Simulation summary

At the HSE06 on r2SCAN+rVV10 geometries level, polar orthorhombic (Pca21) Hf0.5Zr0.5O2 with Ti on 12.5% of the cation sites ((001) film at -2% biaxial strain, one quasi-random Hf14Zr14Ti4O64 cell, uniform polarization reversal with oxygen crossing the cation planes, through Pbcm) shows a calculated electronic band gap (at the transition state) of 4.68 eV. According to HSE06 on r2SCAN+rVV10 geometries, a bilayer of GaSe-type GaInSe2 (Se-In-Ga-Se from the bottom) on GaSe-type GaInSe2 (Se-Ga-In-Se from the bottom) in AbbA BaaB stacking (sites lettered from the bottom, anions in capitals) (remark: not checked against measurements) has a calculated electronic band gap of 1.94 eV. According to r2SCAN, t-phase Hf0.75Zr0.25O2 (space group P42/nmc) with 6.25 cation% Ti (unstressed, disorder represented by a single Hf23Zr7Ti2O64 quasirandom cell) (remark: not checked against measurements; the tetragonal cell is distorted, and is tetragonal only on average) has a calculated electronic band gap (counting any defect levels) of 3.90 eV. At the r2SCAN+rVV10 level, antipolar orthorhombic Pbca HfO2 with a lanthanum cation fraction of 6.25% and a compensating oxygen-vacancy concentration of 1.56% of O sites (Hf30La2O63 SQS supercell, one configuration, matched to the polar phase's (111) plane at -3% biaxial strain, own lowest-energy orientation) (remark: not checked against measurements) shows a calculated electronic band gap (counting any defect levels) of 3.88 eV. At the HSE06 on r2SCAN+rVV10 geometries level, HfO2:Sr (Pca2₁, 3.12% cation-site substitution, 1.56% of O sites vacant for charge balance) (Hf31SrO63 SQS supercell, one configuration, matched to the polar phase's (001) plane at +2% biaxial strain, own lowest-energy orientation) (remark: not checked against measurements) shows a calculated electronic band gap (counting any defect levels) of 5.31 eV. At the HSE06 level, HfO2 with the monoclinic P21/c structure and dual cation substitution by Ca (6.25%) and Ta (12.5%) (unstressed, disorder represented by a single Hf26Ta4Ca2O64 quasirandom cell) (remark: not checked against measurements) shows a calculated electronic band gap (counting any defect levels) of 5.21 eV. According to HSE06 on r2SCAN+rVV10 geometries, Be+Sn co-substituted rocksalt AlN (cation-site fractions: 8.33% Be, 8.33% Sn) (unstressed, disorder represented by a single Al40Be4Sn4N48 quasirandom cell) (remark: this method missed its lab check) has a calculated electronic band gap (counting any defect levels) of 4.72 eV.